First-principles data

Task: estimate the B2GP-PLYP-D3(BJ)//ωB97X-D3(BJ) result for the electron-attachment-induced cleavage of vapor-phase ZrCl2(NH2) into neutral ZrCl(NH2) and the atomic chlorine anion (remark: not checked against measurements; a ground state's spin is unsure).
Answer: thermochemical threshold energy at 0 K 1.96 eV

Q: What does PBE0-D3(BJ)//ωB97X-D3(BJ) give for the gas-phase dissociative electron attachment e⁻ + WO2(OMe) → WO(OMe)⁻ + O (remark: not checked against measurements; a ground state's spin is unsure)?
A: The thermochemical threshold energy at 0 K is 5.84 eV.